r2SCAN+rVV10 shifted to the HSE06 gap gives FrRbO2 [C2/c] an E_onset (direct absorption, α = 1/μm) of 3.34 eV, a theoretical energy difference ΔE (absorption onset minus band gap) of 0.32 eV, an E_onset (direct absorption, α = 10/μm) of 4.16 eV, an α at 589 nm (direct transitions only) of 0.00 per μm and an ideal PCE at 0.5 μm absorber thickness (direct transitions only) of 2.2 %.

r2SCAN+rVV10 shifted to the HSE06 gap predicts that CsK3H4 [I4/mmm] has an E_onset (direct absorption, α = 1/μm) of 3.61 eV, a theoretical energy difference ΔE (absorption onset minus band gap) of 0.09 eV, an E_onset (direct absorption, α = 10/μm) of 4.20 eV, an α at 589 nm (direct transitions only) of 0.00 per μm and an ideal PCE at 0.5 μm absorber thickness (direct transitions only) of 0.8 %.

r2SCAN+rVV10 shifted to the HSE06 gap gives C10H11N3O3 [P-1] an E_onset (direct absorption, α = 1/μm) of 3.34 eV, a theoretical energy difference ΔE (absorption onset minus band gap) of 0.10 eV, an E_onset (direct absorption, α = 10/μm) of 3.43 eV, an α at 589 nm (direct transitions only) of 0.00 per μm and an ideal PCE at 0.5 μm absorber thickness (direct transitions only) of 2.0 %.

r2SCAN shifted to the HSE06 gap gives AgAlF5 [Immm] an E_onset (direct absorption, α = 1/μm) of 2.77 eV, a theoretical energy difference ΔE (absorption onset minus band gap) of 0.11 eV, an E_onset (direct absorption, α = 10/μm) of 3.42 eV, an α at 589 nm (direct transitions only) of 0.00 per μm and an ideal PCE at 0.5 μm absorber thickness (direct transitions only) of 5.7 %.

r2SCAN shifted to the HSE06 gap gives Sc2SiO5 [I41/amd] an E_onset (direct absorption, α = 1/μm) of 4.86 eV, a theoretical energy difference ΔE (absorption onset minus band gap) of 0.34 eV, an E_onset (direct absorption, α = 10/μm) of 6.80 eV, an α at 589 nm (direct transitions only) of 0.00 per μm and an ideal PCE at 0.5 μm absorber thickness (direct transitions only) of 0.0 %.

r2SCAN shifted to the HSE06 gap gives Ho2Si4CN6 [P21/c] (remark: 4f levels left out) an E_onset (direct absorption, α = 1/μm) of 4.73 eV, a theoretical energy difference ΔE (absorption onset minus band gap) of 0.30 eV, an E_onset (direct absorption, α = 10/μm) of 5.08 eV, an α at 589 nm (direct transitions only) of 0.00 per μm and an ideal PCE at 0.5 μm absorber thickness (direct transitions only) of 0.0 %.

r2SCAN+rVV10 shifted to the HSE06 gap gives CsNiPS4 [I4/mcm] an E_onset (direct absorption, α = 1/μm) of 3.33 eV, a theoretical energy difference ΔE (absorption onset minus band gap) of 0.35 eV, an E_onset (direct absorption, α = 10/μm) of 3.48 eV, an α at 589 nm (direct transitions only) of 0.00 per μm and an ideal PCE at 0.5 μm absorber thickness (direct transitions only) of 2.0 %.

r2SCAN shifted to the HSE06 gap + SOC gives RbBiBe2Cl8 [R-3] an E_onset (direct absorption, α = 1/μm) of 3.41 eV, a theoretical energy difference ΔE (absorption onset minus band gap) of 0.06 eV, an E_onset (direct absorption, α = 10/μm) of 3.45 eV, an α at 589 nm (direct transitions only) of 0.00 per μm and an ideal PCE at 0.5 μm absorber thickness (direct transitions only) of 1.6 %.

r2SCAN+rVV10 shifted to the HSE06 gap predicts that Rb3Mg2US6 [C2/m] has an E_onset (direct absorption, α = 1/μm) of 3.59 eV, a theoretical energy difference ΔE (absorption onset minus band gap) of 0.79 eV, an E_onset (direct absorption, α = 10/μm) of 3.88 eV, an α at 589 nm (direct transitions only) of 0.00 per μm and an ideal PCE at 0.5 μm absorber thickness (direct transitions only) of 1.6 %.

r2SCAN shifted to the HSE06 gap gives Mg(ClO4)2 [P21/c] an E_onset (direct absorption, α = 1/μm) of 8.66 eV, a theoretical energy difference ΔE (absorption onset minus band gap) of 0.79 eV, an E_onset (direct absorption, α = 10/μm) of 9.05 eV, an α at 589 nm (direct transitions only) of 0.00 per μm and an ideal PCE at 0.5 μm absorber thickness (direct transitions only) of 0.0 %.

r2SCAN+U shifted to the HSE06 gap gives NiCO3 [Pna21] an E_onset (direct absorption, α = 1/μm) of 5.03 eV, a theoretical energy difference ΔE (absorption onset minus band gap) of 0.06 eV, an E_onset (direct absorption, α = 10/μm) of 5.15 eV, an α at 589 nm (direct transitions only) of 0.00 per μm and an ideal PCE at 0.5 μm absorber thickness (direct transitions only) of 0.0 %.

r2SCAN+rVV10 shifted to the HSE06 gap predicts that P4S5 [P21] has an E_onset (direct absorption, α = 1/μm) of 3.34 eV, a theoretical energy difference ΔE (absorption onset minus band gap) of 0.15 eV, an E_onset (direct absorption, α = 10/μm) of 3.78 eV, an α at 589 nm (direct transitions only) of 0.00 per μm and an ideal PCE at 0.5 μm absorber thickness (direct transitions only) of 2.0 %.

r2SCAN+rVV10 shifted to the HSE06 gap predicts that TmHBrCl [P63mc] (remark: 4f levels left out) has an E_onset (direct absorption, α = 1/μm) of 5.21 eV, a theoretical energy difference ΔE (absorption onset minus band gap) of 0.14 eV, an E_onset (direct absorption, α = 10/μm) of 5.31 eV, an α at 589 nm (direct transitions only) of 0.00 per μm and an ideal PCE at 0.5 μm absorber thickness (direct transitions only) of 0.0 %.

r2SCAN+U shifted to the HSE06 gap gives NaPbCrF6 [P-31c] an E_onset (direct absorption, α = 1/μm) of 5.35 eV, a theoretical energy difference ΔE (absorption onset minus band gap) of 0.17 eV, an E_onset (direct absorption, α = 10/μm) of 6.89 eV, an α at 589 nm (direct transitions only) of 0.00 per μm and an ideal PCE at 0.5 μm absorber thickness (direct transitions only) of 0.0 %.

r2SCAN+rVV10 shifted to the HSE06 gap gives C10H14Cl4CoN4 [C2/c] an E_onset (direct absorption, α = 1/μm) of 4.11 eV, a theoretical energy difference ΔE (absorption onset minus band gap) of 0.12 eV, an E_onset (direct absorption, α = 10/μm) of 5.32 eV, an α at 589 nm (direct transitions only) of 0.00 per μm and an ideal PCE at 0.5 μm absorber thickness (direct transitions only) of 0.0 %.

r2SCAN shifted to the HSE06 gap + SOC gives Ba3PbBr4F4 [P4mm] an E_onset (direct absorption, α = 1/μm) of 4.36 eV, a theoretical energy difference ΔE (absorption onset minus band gap) of 0.14 eV, an E_onset (direct absorption, α = 10/μm) of 4.42 eV, an α at 589 nm (direct transitions only) of 0.00 per μm and an ideal PCE at 0.5 μm absorber thickness (direct transitions only) of 0.0 %.

r2SCAN+U shifted to the HSE06 gap predicts that AcCoSeO6 [P312] has an E_onset (direct absorption, α = 1/μm) of 4.49 eV, a theoretical energy difference ΔE (absorption onset minus band gap) of 0.31 eV, an E_onset (direct absorption, α = 10/μm) of 4.76 eV, an α at 589 nm (direct transitions only) of 0.00 per μm and an ideal PCE at 0.5 μm absorber thickness (direct transitions only) of 0.0 %.

r2SCAN shifted to the HSE06 gap gives Cs2Mg(SeO4)2·6H2O [P21/c] an E_onset (direct absorption, α = 1/μm) of 6.96 eV, a theoretical energy difference ΔE (absorption onset minus band gap) of 0.78 eV, an E_onset (direct absorption, α = 10/μm) of 7.43 eV, an α at 589 nm (direct transitions only) of 0.00 per μm and an ideal PCE at 0.5 μm absorber thickness (direct transitions only) of 0.0 %.

r2SCAN shifted to the HSE06 gap gives CaAg2(CO3)2 [R-3] an E_onset (direct absorption, α = 1/μm) of 4.45 eV, a theoretical energy difference ΔE (absorption onset minus band gap) of 1.16 eV, an E_onset (direct absorption, α = 10/μm) of 6.39 eV, an α at 589 nm (direct transitions only) of 0.00 per μm and an ideal PCE at 0.5 μm absorber thickness (direct transitions only) of 0.0 %.

r2SCAN shifted to the HSE06 gap gives LuVO4 [P4/nbm] an E_onset (direct absorption, α = 1/μm) of 4.00 eV, a theoretical energy difference ΔE (absorption onset minus band gap) of 0.34 eV, an E_onset (direct absorption, α = 10/μm) of 4.47 eV, an α at 589 nm (direct transitions only) of 0.00 per μm and an ideal PCE at 0.5 μm absorber thickness (direct transitions only) of 0.1 %.

r2SCAN shifted to the HSE06 gap predicts that Na2Ti4O9 [C2/m] has an E_onset (direct absorption, α = 1/μm) of 4.82 eV, a theoretical energy difference ΔE (absorption onset minus band gap) of 0.03 eV, an E_onset (direct absorption, α = 10/μm) of 5.09 eV, an α at 589 nm (direct transitions only) of 0.00 per μm and an ideal PCE at 0.5 μm absorber thickness (direct transitions only) of 0.0 %.

r2SCAN+rVV10 shifted to the HSE06 gap gives SnS2 [Ibam] an E_onset (direct absorption, α = 1/μm) of 3.11 eV, a theoretical energy difference ΔE (absorption onset minus band gap) of 0.08 eV, an E_onset (direct absorption, α = 10/μm) of 3.55 eV, an α at 589 nm (direct transitions only) of 0.00 per μm and an ideal PCE at 0.5 μm absorber thickness (direct transitions only) of 3.5 %.

r2SCAN+U shifted to the HSE06 gap gives BaSm2CoO5 [Immm] (remark: 4f levels left out) an E_onset (direct absorption, α = 1/μm) of 3.82 eV, a theoretical energy difference ΔE (absorption onset minus band gap) of 0.73 eV, an E_onset (direct absorption, α = 10/μm) of 5.14 eV, an α at 589 nm (direct transitions only) of 0.00 per μm and an ideal PCE at 0.5 μm absorber thickness (direct transitions only) of 0.5 %.

r2SCAN shifted to the HSE06 gap gives Cu2Zn(SO3)2·2H2O [P21/c] an E_onset (direct absorption, α = 1/μm) of 5.71 eV, a theoretical energy difference ΔE (absorption onset minus band gap) of 0.19 eV, an E_onset (direct absorption, α = 10/μm) of 5.78 eV, an α at 589 nm (direct transitions only) of 0.00 per μm and an ideal PCE at 0.5 μm absorber thickness (direct transitions only) of 0.0 %.